near-interfacial V_O defect with one S atom added, a-HfO2 on a-InGaZn4O7, 0.6 Å into the a-InGaZn4O7 from interface 1
functional: DFT-r2SCAN
remark: one site in one model; a nearby site is lower; a lower state of another sort isn't counted; includes a wider rearrangement of the stack; a lower structure may be missing; not checked against measurements
passivation reaction energy (negative if exothermic) exchanging atoms with orthorhombic S8 (Fermi level at mid-gap of amorphous InGaZn4O7): -0.18 eV
energy of the passivation reaction with H2S that releases H2 (negative = exothermic), EF at midgap of amorphous InGaZn4O7: 0.10 eV

an O vacancy with added S near the interface of amorphous Al2O3 on amorphous InGaZn4O7, 0.2 Å into the amorphous Al2O3 from interface 1
functional: DFT-HSE06
remark: one site in one model; a nearby site is lower; a lower state of another sort isn't counted; a lower structure may be missing; not checked against measurements
passivation reaction energy (negative if exothermic) exchanging atoms with orthorhombic S8 (Fermi level at mid-gap of amorphous InGaZn4O7): 0.55 eV
energy of the passivation reaction with H2S that releases H2 (negative = exothermic), EF at midgap of amorphous InGaZn4O7: 0.98 eV